DFT results

[DFT-r2SCAN] amorphous indium gallium zinc oxide with an atomic ratio of In:Ga:Zn = 3:1:1, H atom (of a hydroxyl; nearest O at 0.969 and 2.37 Å; its O has In at 2.14 Å (which has 6 O), In at 2.34 Å (6 O), In at 2.43 Å (5 O)) at interstitial H (charge +1; as a hydroxyl; nearest metals In at 2.5 Å, In at 2.8 Å, In at 2.9 Å, In at 3.1 Å and In at 3.1 Å) (remark: such values missed their lab check, which had only other elements; a learned potential made the glass): quadrupole coupling C_Q of ²H = 0.291 MHz, field-gradient asymmetry η = 0.04
[rev-vdW-DF2] As in place of one Si atom 1.4 Å below the Si-terminated NiSi2(111) surface: height of As above the clean surface's top atoms = -1.41 Å, displacement of As from the lattice site = 0.03 Å, distance from As to the nearest Ni = 2.38 Å, distance from As to the nearest Si = 2.72 Å, Bader charge of As = -0.14 e, largest displacement of a host atom = 0.10 Å
[rev-vdW-DF2//r2SCAN+rVV10] bare TiN(100) surface, reaction Mo(PhEt)2 → Mo(PhEt)* + PhEt* (Mo(PhEt)2 = bis(ethylbenzene)molybdenum) at a full inhibitor layer of butylphosphonic acid (bound by BuPO3H2 → PC4H10O3* + ½ H2; 5.6 per nm²), less one molecule per cell,, simulation cell cross-section 1.78 nm² (remark: not checked against measurements; a structure isn't fully relaxed; a surface atom is drawn up, over an unknown barrier; its electronic state is in doubt; the top may be a constrained point on the way into the layer): transition-state energy (relative to the separated reactants) = 8.10 eV, shift of the transition-state energy by the inhibitor (inhibited less uninhibited surface, each at its best site) = 7.90 eV
[PBEsol ΔSCF on r2SCAN+rVV10 geometries] clean monoclinic HfO2(-111) surface, C atom (bonded to 3 H and N; C-N 1.49 Å) of intact adsorbed SiMe3(NMe2), θ = 0.76 nm⁻² (remark: its lab check passed, but had no case like this): core-level C 1s binding energy (from the vacuum level of the adsorbate-free surface, calibrated to one measured line) = 290.72 eV
[a collision-limit estimate on r2SCAN-D4//PBE0-D3(BJ)] gas-phase reaction ZnH(OtBu) → ZnH + OtBu (remark: not checked against measurements): log10 of an upper bound on the high-pressure rate constant in s⁻¹ (200 °C) = -21.4, log10 of an upper bound on the high-pressure rate constant in s⁻¹ (300 °C) = -14.5, log10 of an upper bound on the high-pressure rate constant in s⁻¹ (400 °C) = -9.7
[scalar-relativistic r2SCAN] isolated neutral Ni–Au diatomic system, lowest-energy spin-unrestricted solution found: net number of unpaired spins (1.4 Å apart) = 1, net number of unpaired spins (1.5 Å apart) = 1, net number of unpaired spins (1.6 Å apart) = 1, net number of unpaired spins (1.8 Å apart) = 1, net number of unpaired spins (2 Å apart) = 1, net number of unpaired spins (2.2 Å apart) = 1
[r2SCAN+rVV10//rev-vdW-DF2] Ni2Si in Pnma, (001) surface, outer planes as cut: Si/Ni/Ni/Si at depths of 0.0/0.6/1.3/1.9 Å, axes: 5.0 × 3.7 × 7.0 Å (remark: not checked against measurements): work function = 5.05 eV; vs observed: Ni2Si (Pnma): work function 4.94 eV
[PBE0-D3(BJ)/SMD//B3LYP-D4] aqueous-phase reaction of HF2⁻ and NH4⁺ with the silicon cluster model Si(OH)3-SiH3 that breaks the Si–Si bond, 1 M pre-complexed etchant, +3 explicit H2O, associative route (remark: this method missed its lab check; the change with temperature is unreliable): log10 of the Eyring rate per bond in s⁻¹ (80 °C, 1 mol/L of preassociated etchant) = -0.8
[PBE0-D3(BJ) on r2SCAN+rVV10 geometries] H12Si108 model of a-Si:H with 10% H, reaction Si-H + H2O → Si-OH + H2 of one molecule with one Si-H bond, bond with the minimum transition-state energy among those sampled (remark: barely checked against measurements; a learned potential made the glass; probably about 0.2 eV too low, to judge by coupled cluster on molecules): activation barrier (from the molecule's lowest state beside the bond) = 1.69 eV
[ωB97M-V//r2SCAN+rVV10] six-coordinate site of α-AlF3(01-12), ligand transfer F* + SiCl4 → Cl* + SiFCl3, which hands Cl to a top Al atom (originally bonded to 6 F), 1.92 nm^2 surface supercell (remark: r2SCAN+rVV10 missed its lab check on barriers; a higher saddle may lie on the way; the barrier may be largely the molecule's release from another site; the saddle may be that of another motion): activation barrier (from the adsorbed state) = 0.82 eV, transition-state energy (relative to the separated reactants) = 0.15 eV, reverse barrier (from the adsorbed products) = 1.43 eV, overall barrier (largest rise from any state to a later one, desorption included) = 1.07 eV
[harmonic transition-state theory on optB88-vdW//rev-vdW-DF2] the reaction CHCHCCH2O* + O* → CHCHCCHO* + OH* on Ru(10-15) (remark: the same calculation in rev-vdW-DF2 missed its lab check on barriers): log10 of the forward rate constant in s⁻¹ (200 °C, per site at unit coverages) = -3.1, log10 of the forward rate constant in s⁻¹ (300 °C, per site at unit coverages) = -0.2, log10 of the forward rate constant in s⁻¹ (400 °C, per site at unit coverages) = 1.9, log10 of the backward rate constant in s⁻¹ (300 °C, per site at unit coverages) = -0.7
[PBEsol on r2SCAN geometries] Ag (elemental silver) in Fm-3m, substitutional Ti on the Ag site at the (111) intrinsic stacking fault (remark: not checked against measurements; this method finds another magnetic state): segregation energy (on the site nearest the fault plane, negative if bound) = 0.043 eV, segregation energy (on the lowest site near the fault, negative if bound) = 0.006 eV